Calculated properties

Compound & Space group & Case & Theory & Remark & Result \\
\hline
amorphous ternary oxide containing gallium and zinc in a mole ratio of 5 to 1 & - & O atom (neighbours Ga at 1.88 Å (which has 5 O), Ga at 1.91 Å (3 O), Ga at 1.99 Å (6 O); 3.51 Å from the defect) at an O vacancy holding one H (charge 0; as H on metal; the missing O was bonded to 3 Ga; nearest metals Ga at 2.0 Å, Ga at 2.0 Å, Ga at 2.1 Å, Ga at 3.2 Å and Ga at 3.4 Å) & LAK on r2SCAN geometries & a learned potential made the glass; it may ionize in a larger cell; this form is never the stable one in HSE06 & s-projected atomic spin population (PAW sphere) 0.011 electrons; p-orbital spin population in the atom's PAW sphere 0.045 electrons \\
the reaction Ni(CH2CHCH2)(Cp)* → Ni(CH2CHCH2)* + (Cp)* on Ni-terminated δ-Ni2Si(100) (axes b < a < c) precovered with 3.8 Cl per nm² & - & 1.05 nm² cell & harmonic transition-state theory on r2SCAN+rVV10//rev-vdW-DF2 & the same calculation in rev-vdW-DF2 missed its lab check on clean surfaces' barriers; the layer rearranges into a higher form than its reference, and a lower one may exist; close to its periodic image, so may depend on the cell's size; DFT didn't follow the whole path; may be too fast, as any rise to the separated fragments isn't counted & base-10 logarithm of the forward reaction rate constant in s⁻¹ at 200 °C 7.6; base-10 logarithm of the forward reaction rate constant in s⁻¹ at 300 °C 8.6; base-10 logarithm of the forward reaction rate constant in s⁻¹ at 400 °C 9.3; log10 of the unblocked reaction probability per gas-surface encounter at 300 °C (no blocking by the layer) 0.0 \\
protolysis reaction ZrCl4(g) + (CH3)2NNH2(g) → Zr(CH3N(CH3)NH)Cl3(g) + HCl(g) & - & - & r2SCAN-D4//ωB97X-D3(BJ) & the same calculation in ωB97M-V missed its lab check on activation energies; the saddle lies below the separated products & enthalpic barrier at 298 K from infinitely separated reactants along the singlet reaction path 5.2 kJ mol⁻¹ \\
a-InGaZnO (In:Ga:Zn = 3:1:2) & - & In atom (bonded to 6 O; 3.86 Å from the defect) at an O vacancy holding one H (charge +1; as H on metal; the missing O was bonded to 1 In and 2 Zn; nearest metals Zn at 1.9 Å, Zn at 2.0 Å, In at 2.1 Å, In at 3.3 Å and Ga at 3.4 Å) & DFT-r2SCAN & such values missed their lab check, which had only other elements; a learned potential made the glass & ¹¹⁵In C_Q -219 MHz; η (EFG) 0.60 \\
V_O defect in the interface region of a-Al2O3 on a-SiO2 & - & 2.1 Å into the amorphous Al2O3 from interface 1, total charge +2, reaction: H in the O vacancy + H on a nearby anion → the vacancy + H2 & r2SCAN + transition-state theory with a kT/h prefactor & one path at one site in one model; an end point may not be fully relaxed; may include a change elsewhere in the stack; the reactants have a lower arrangement; not checked against measurements & log10 of the ZPE-corrected forward rate constant in s⁻¹ at 125 °C 2.3; log10 of the ZPE-corrected forward rate constant in s⁻¹ at 400 °C 6.9 \\
Ta(110) (clean surface) & - & Ti atom (in Cl2Ti; bonded to 2 Cl, and to 3 Ta of the surface) of the adsorbed product of the step TiCl3* → TiCl2* + Cl* (earlier: TiCl4 dissociates at its bond to Cl), coverage 0.81 per nm² & r2SCAN ΔSCF on r2SCAN+rVV10 geometries & its lab check passed, but had no case like this; may be in another magnetic state; its calibration, in a metal, may not carry over; the product may have lower forms; may include a change of magnetic state; less sure for a transition metal in a compound & BE(Ti 2p3/2) relative to the Fermi edge with single-line experimental calibration 452.91 eV \\
a-InGaZnO (In:Ga:Zn = 3:2:1) & - & Ga atom (bonded to 4 O; 3.49 Å from the defect) at an O vacancy (charge +2; the missing O was bonded to 1 In, 1 Ga and 1 Zn; nearest metals Ga at 2.2 Å, In at 2.5 Å, Zn at 2.6 Å, In at 3.1 Å and Ga at 3.5 Å) & LAK on r2SCAN geometries & such values missed their lab check; a learned potential made the glass & ⁷¹Ga quadrupole coupling constant (C_Q) -23.5 MHz \\
TiN & Fm-3m & ordered alloy with P on 1 of 8 N sites, neutral Ti8N7P cell of symmetry Fm-3m, in tension along [100], other stresses relaxed & DFT-r2SCAN & - & energy relative to the unstrained structure at 1% tensile strain 1.6 meV/atom; energy relative to the unstrained structure at 2.5% tensile strain 9.2 meV/atom; energy relative to the unstrained structure at 5% tensile strain 33.1 meV/atom; energy relative to the unstrained structure at 7.5% tensile strain 67.7 meV/atom; energy relative to the unstrained structure at 10% tensile strain 109.6 meV/atom; energy relative to the unstrained structure at 12.5% tensile strain 155.2 meV/atom \\